Calculated properties

Calculations on MoCr₂AlC₂ (molybdenum chromium aluminum carbide) (space group No. 194) with PBEsol yield an electronic DOS in a window of about ±0.4 eV centered on the Fermi energy of 0.773 states/eV per atom, a spin polarization around the Fermi energy of -0.15 %, a Voigt–Reuss–Hill shear modulus of 119.7 GPa, an isotropic Young's modulus in the Voigt–Reuss–Hill (VRH) scheme of 299.9 GPa, an elastic constant C11 of 369.2 GPa and an elastic constant C12 of 98.69 GPa.